Computed values

compound	case	theory	remark	result
tetragonal Mo2N	-	RPBE//rev-vdW-DF2	not checked against measurements; has imaginary modes	free energy of formation at 200 °C from solid molybdenum and N2 gas at 1 bar, with harmonic phonons -0.025 eV/atom; free energy of formation at 300 °C from solid molybdenum and N2 gas at 1 bar, with harmonic phonons 0.000 eV/atom; free energy of formation at 400 °C from solid molybdenum and N2 gas at 1 bar, with harmonic phonons 0.025 eV/atom
a-In–Ga–Zn–O with cation ratio In:Ga:Zn = 2:1:1	In atom (bonded to 6 O; 3.83 Å from the defect) at an O vacancy (charge +2; the missing O was bonded to 1 In, 1 Ga and 2 Zn; nearest metals Zn at 1.9 Å, Ga at 2.0 Å, In at 2.0 Å, Zn at 2.7 Å and Zn at 3.7 Å)	r²SCAN	not checked against measurements; a learned potential made the glass; includes a lasting rearrangement of the glass; without the cell's charged background, about 0.2 eV higher per unit of positive charge; with the core hole its sign may differ	initial-state chemical shift of the In 1s binding energy from its mean in the defect-free film 0.11 eV; initial-state contribution to the In 1s binding energy shift, referenced to the same atom with no defect present -0.08 eV